Computed values

We ran r2SCAN+rVV10 on the reaction H* + H* → H2(g) (recombinative desorption) at two neighbouring atoms of a step's edge (Si-H and Si-H) on H-covered Si(001)-2×1 with unrebonded SB steps (4.73 nm² cell) (remark: this method missed its lab check on barriers; a spin crossing wasn't calculated; its electronic state is in doubt) and found that its reverse barrier (from the adsorbed products) is 0.17 eV.
When an N dangling bond (backed by three Ga) near the interface of Al2O3 on GaN(0001) (1.0 Å into the GaN from interface 2, the N face, (000-1), of GaN against Al2O3, total charge 0, reaction: N• + H2 → N-H + H) is calculated with LC-ωPBE (remark: one path at one site in one model; not checked against measurements), the reverse barrier is 0.65 eV.
We ran r2SCAN+rVV10 on the reaction O-H* + O-SiH2(NHtBu)* → (O)2SiH2* + tBuNH2 (later ligand exchange; following O-H* + SiH2(NHtBu)2 → O-SiH2(NHtBu)* + tBuNH2; the grafted Si is bonded to one O of the surface) on α-Al2O3(0001), hydroxylated, 15.3 bridging OH groups/nm² (1.37 nm² surface cell) (remark: this method missed its lab check on barriers; a higher saddle may lie on the way; the by-product is still bonded) and found that its reverse barrier (from the adsorbed products) is 0.31 eV.
When the etch step (*C)2SiH2 + H(g) → (*C)SiH3 + *C• (H• breaking the Si-C back bond, from the Si side; once the site has reacted with 1 H2) on 4H-SiC(0001), with one H on each top Si atom (0.98 nm² cell) is calculated with r2SCAN+rVV10 (remark: this method missed its lab check on barriers; a lower path may exist; on the hexagonally stacked one of this polytype's two terraces; other bonds change too; semilocal DFT tends to lower or remove radicals' barriers), the reverse barrier is 0.37 eV.
When an As• defect bonded to one each of Al, Ga and In near the Al2O3/In0.5Ga0.5As(001) (As-terminated) interface (1.0 Å into the In0.5Ga0.5As from interface 2, the lower As-terminated (001) face of In0.5Ga0.5As against Al2O3, total charge 0, reaction: As-H + HF → As-F + H2) is calculated with HSE06 hybrid DFT (remark: one path at one site in one model; an end point may not be fully relaxed; more than one step, with one saddle converged; not checked against measurements), the reverse barrier is 0.12 eV.
We ran r2SCAN+rVV10 on the reaction O-H* + O-Zr(NMe2)3* → (O)2Zr(NMe2)2* + HNMe2 (later ligand exchange; following O-H* + Zr(NMe2)4 → O-Zr(NMe2)3* + HNMe2; the grafted Zr is bonded to one O of the surface) on amorphous SiO2 with 4.1×10¹⁴ OH/cm² (1.45 nm² surface cell) (remark: this method missed its lab check on barriers; may be largely strain; one patch of a glass that a learned potential made; other bonds change too) and found that its reverse barrier (from the adsorbed products) is 1.86 eV and its overall barrier (largest rise from any state to a later one, desorption included) is 0.70 eV.
When dangling bond on a silicon atom with two nitrogen and one oxygen nearest neighbors, in the vicinity of the Si2N2O/Si(001) interface (3.4 Å into the amorphous Si2N2O from interface 2, total charge 0, reaction: Si-F + H2O → Si-OH + HF) is calculated with HSE06 hybrid DFT (remark: one path at one site in one model; the end differs between HSE06 and r2SCAN; not checked against measurements), the reverse barrier is 1.34 eV and the reaction energy (final less initial state) is 0.19 eV.
When the etch step *TiCl2 + HCl(g) → *TiCl2-Cl + H (on 1 O) (HCl splitting its H-Cl bond) on TiO2(110) (rutile, chlorinated, terminal Cl: 2.6 nm⁻², bridging Cl: 2.6 nm⁻²) (initial-state bond distances from one Ti at the site: 1.83, 1.84, 1.96 and 2.01 Å to O, 2.47 and 2.50 Å to Cl, surface cell of 1.15 nm²) is calculated with ωB97M-V//r2SCAN+rVV10 (remark: not checked against measurements; a higher saddle may lie on the way; includes the strain of a crowded layer; other bonds change too; sensitive to the slab's thickness; the product isn't quite the equation's; the saddle covers only a later part of the step; the saddle covers only part of the step), the reverse barrier is 1.00 eV.
We ran HISS on normal O site near the interface of an amorphous Al2O3 film on amorphous InGaZnO4 (3.1 Å into the amorphous Al2O3 from interface 2, total charge +1, reaction: O-H → H on another O, sought towards the channel's middle) (remark: one path at one site in one model; may include a change elsewhere in the stack; the products have a lower arrangement; not checked against measurements) and found that its reverse barrier is 0.39 eV and its reaction energy (final less initial state) is -0.19 eV.
When O-vacancy defect near the interface of an amorphous HfO2 film on amorphous InGa3Zn2O8 (1.0 Å into the amorphous HfO2 from interface 1, total charge +2, reaction: H in the O vacancy + H on a nearby anion → the vacancy + H2) is calculated with HISS (remark: one path at one site in one model; the H2 is bound to the site; the end is hardly a minimum; not checked against measurements), the reverse barrier is 0.04 eV.
When a Si dangling bond (backed by one Ge, one O and one Si) near the interface of HfO2/SiO2 on Si0.75Ge0.25(001) strained to Si (0.6 Å into the Si0.75Ge0.25 from interface 1, the upper (001) face of Si0.75Ge0.25 against SiO2, total charge 0, reaction: Si• + HF → Si-F + H) is calculated with r2SCAN+rVV10 (remark: one path at one site in one model; the released atom ends up bonded, not free; not checked against measurements), the reverse barrier is 1.83 eV.
When the reaction Mg(C5H5)2(g) + H* → MgC5H5* + C5H6(g) (exchange with a surface group; the molecule's C atom bonds to the surface group's H atom, and the rest of the molecule stays on the surface) at a surface Al atom on H-covered AlN(0001) (H on three top atoms in four, 1.00 nm² cell) is calculated with rev-vdW-DF2//r2SCAN+rVV10 (remark: not checked against measurements; the product isn't quite the equation's), the reverse barrier (from the adsorbed products) is 2.27 eV.
We ran HSE06 hybrid DFT on an O vacancy near the interface of amorphous HfO2 on amorphous In3GaZn2O8 (0.5 Å into the amorphous In3GaZn2O8 from interface 2, total charge +1, reaction: H in the O vacancy → the vacancy + H on a nearby anion) (remark: one path at one site in one model; the products have a lower arrangement; not checked against measurements) and found that its reverse barrier is 0.47 eV and its reaction energy (final less initial state) is 0.94 eV.
When an O vacancy near the interface of amorphous Al2O3 on amorphous InGaZn4O7 (6.4 Å into the amorphous InGaZn4O7 from interface 1, total charge +2, reaction: H in the O vacancy + H on a nearby anion → the vacancy + H2) is calculated with r2SCAN meta-GGA (remark: one path at one site in one model; a doubtful saddle; no saddle lies above both ends; the products have a lower arrangement; not checked against measurements), the reverse barrier is 0.00 eV.
When O-vacancy defect near the interface of an amorphous HfO2 film on amorphous SiO2 (0.3 Å into the amorphous HfO2 from interface 1, total charge +1, reaction: H in the O vacancy → the vacancy + H on a nearby anion) is calculated with r2SCAN meta-GGA (remark: one path at one site in one model; the products have a lower arrangement; not checked against measurements), the reverse barrier is 0.04 eV and the reaction energy (final less initial state) is 2.13 eV.
We ran rev-vdW-DF2//r2SCAN+rVV10 on the reaction SiH3* → SiH* + H2(g) (elimination from an adsorbed fragment; the group's H leaves with one of its own H atoms) at the two atoms of one dimer (Ge-SiH3 and Ge-H) on otherwise H-covered Si(001)-2×1 (2.36 nm² cell) (remark: not checked against measurements; other bonds change too) and found that its reverse barrier (from the adsorbed products) is 0.35 eV.
When an N dangling bond (backed by two Si) near the interface of Si3N4 on Si(001) (3.1 Å into the amorphous Si3N4 from interface 1, total charge 0, reaction: N• + H2 → N-H + H) is calculated with HSE06 hybrid DFT (remark: one path at one site in one model; the products have a lower arrangement; not checked against measurements), the reverse barrier is 0.63 eV.
When O-vacancy defect near the interface of an amorphous Al2O3 film on amorphous InGa3Zn2O8 (6.7 Å into the amorphous InGa3Zn2O8 from interface 2, total charge +1, reaction: H in the O vacancy → the vacancy + H on a nearby anion) is calculated with HISS (remark: one path at one site in one model; more than one step, with one saddle converged; the products have a lower arrangement; not checked against measurements), the reverse barrier is 1.85 eV.
When a Si dangling bond back-bonded to three O atoms near the interface of SiO2 on the polar (0001) and (000-1) faces of 4H-SiC (4.6 Å into the amorphous SiO2 from interface 1, the Si face, (0001), of 4H-SiC against SiO2, total charge 0, reaction: Si• + HF → Si-F + H) is calculated with r2SCAN meta-GGA (remark: one path at one site in one model; the released atom ends up bonded, not free; an end point may not be fully relaxed; more than one step, with one saddle converged; not checked against measurements), the reverse barrier is 4.14 eV.
When O-vacancy defect near the interface of an amorphous Al2O3 film on amorphous In3GaZn2O8 (0.6 Å into the amorphous In3GaZn2O8 from interface 2, total charge 0, reaction: the O vacancy + H2 → 2 H on its cations) is calculated with HISS (remark: one path at one site in one model; an end point may not be fully relaxed; the path dips below its end; the products have a lower arrangement; not checked against measurements), the reverse barrier is 1.28 eV and the reaction energy (final less initial state) is -0.59 eV.
When the etch step *In + *PH2 + HF(g) → *In-F + PH3(g) (HF turning PH2 into PH3; once the site has reacted with 1 HF) on InP(100)-(2×2), ending in P dimers with one H each (1.39 nm² surface cell) is calculated with r2SCAN+rVV10 (remark: not checked against measurements; a spin crossing wasn't calculated; the product is barely a minimum), the reverse barrier (from the adsorbed products) is 0.00 eV.
We ran r2SCAN+rVV10 on the reaction C2H5* → H* + C2H4(g) (β-hydride elimination; the group's β H atom goes to a surface As atom that is bonded to its site) at the two atoms of one dimer (As-C2H5 and bare As) on otherwise clean GaAs(001)-c(4×4)β (at the center dimer of a dimer block, 1.28 nm² supercell) (remark: not checked against measurements; a higher saddle may lie on the way; a lower path may exist; other bonds change too; the saddle covers only part of the step) and found that its reverse barrier (from the adsorbed products) is 0.35 eV.
We ran r2SCAN+rVV10 on the reaction SiH2Cl* + H* → SiH2* + HCl(g) (elimination from an adsorbed fragment; the group's Cl leaves with the other site's H) at neighbouring atoms of two dimers in one row (Ge-SiH2Cl and Ge-H) on otherwise H-terminated Ge(001)-(2×1) (2.56 nm² surface cell) (remark: not checked against measurements; the path's product lies well above the lowest) and found that its reverse barrier (from the adsorbed products) is 0.05 eV and its overall barrier (largest rise from any state to a later one, desorption included) is 3.01 eV.
We ran ωB97M-V//r2SCAN+rVV10 on the etch step *In + *OH + HF(g) → *In-F + H2O(g) (HF turning OH into H2O, with its F going to In) on amorphous InGaZnO4 slab with an areal density of 6.9 OH per nm² (1.16 nm² surface cell) (remark: not checked against measurements; a higher saddle may lie on the way; one patch of a glass that a learned potential made; the saddle covers only a later part of the step; the saddle covers only part of the step; the surface is metastable, as it has a lower form) and found that its reverse barrier (from the adsorbed products) is 0.13 eV.
We ran r2SCAN meta-GGA on O-vacancy defect near the interface of an amorphous HfO2 film on amorphous In2O3 (2.0 Å into the amorphous HfO2 from interface 1, total charge +1, reaction: H in the O vacancy → the vacancy + H on a nearby anion) (remark: one path at one site in one model; the products have a lower arrangement; not checked against measurements) and found that its reverse barrier is 0.88 eV and its reaction energy (final less initial state) is 0.67 eV.
We ran rev-vdW-DF2//r2SCAN+rVV10 on the reaction N-H* + N-SiH2Cl* → (N)2SiH2* + HCl (later ligand exchange; following N-H* + SiH2Cl2 → N-SiH2Cl* + HCl; the grafted Si is bonded to one NH of the surface) on β-Si3N4(0001) terminated with 6.0 NH2 and 6.0 NH groups per nm² (1.50 nm² surface cell) (remark: r2SCAN+rVV10 missed its lab check on barriers; may be largely strain; other bonds change too) and found that its reverse barrier (from the adsorbed products) is 0.80 eV and its overall barrier (largest rise from any state to a later one, desorption included) is 1.82 eV.
We ran RPBE on a dangling bond of O3≡Si• type near the SiO2/Si0.75Ge0.25(001) interface (Si0.75Ge0.25 strained to Si) (3.6 Å into the amorphous SiO2 from interface 2, total charge 0, reaction: Si• + HCl → Si-Cl + H) (remark: one path at one site in one model; the released atom ends up bonded, not free; an end point may not be fully relaxed; more than one step, with one saddle converged; not checked against measurements) and found that its reverse barrier is 1.55 eV.
When the etch step PF3(g) → F (on 2 Zn) + PF2 (on 1 O and 1 Zn) (PF3 breaking its P-F bond) on bare (10-10)-oriented wurtzite ZnO surface (1.34 nm² surface cell) is calculated with r2SCAN+rVV10 (remark: not checked against measurements; the path starts from an adduct; the saddle covers only a later part of the step; the saddle covers only part of the step), the reverse barrier is 0.05 eV.
When threefold-coordinated Si atom bonded to two Si and one O, close to the SiO2/Si(001) interface (1.2 Å into the Si from interface 1, total charge 0, reaction: Si• + NH3 → Si-NH2 + H) is calculated with RPBE (remark: one path at one site in one model; the released atom ends up bonded, not free; an end point may not be fully relaxed; more than one step, with one saddle converged; the path dips below its end; not checked against measurements), the reverse barrier is 0.60 eV.
When an O vacancy near the interface of amorphous SiO2 on amorphous InGaZnO4 (1.2 Å into the amorphous InGaZnO4 from interface 2, total charge +2, reaction: H in the O vacancy + H on a nearby anion → the vacancy + H2) is calculated with HISS (remark: one path at one site in one model; the bonds that change differ from those named; an end point may not be fully relaxed; may include a change elsewhere in the stack; more than one step, with one saddle converged; the path dips below its end; not checked against measurements), the reverse barrier is 0.76 eV.
We ran HSE06-D3(BJ)//r2SCAN+rVV10 on the reaction H2O(g) → OH* + H* (dissociative adsorption; OH goes to the In rest atom and H to the In adatom) at an adatom and the nearest rest atom (bare In and bare In) on clean InN(0001)-2×2 with In adatoms (1.30 nm² cell) (remark: r2SCAN+rVV10 missed its lab check on barriers; its electronic state is in doubt) and found that its reverse barrier is 1.61 eV.
When the etch step CCl4(g) → CCl3 (on 3 Cu) + Cl (on 3 Cu), where the CCl3 is held only through its Cl, with no bond from its C to the surface (CCl4 breaking its C-Cl bond) on Cu (111) surface, no adsorbates (0.88 nm² surface cell) is calculated with RPBE//r2SCAN+rVV10 (remark: not checked against measurements; a far lower form of the product probably exists), the reverse barrier is 0.54 eV.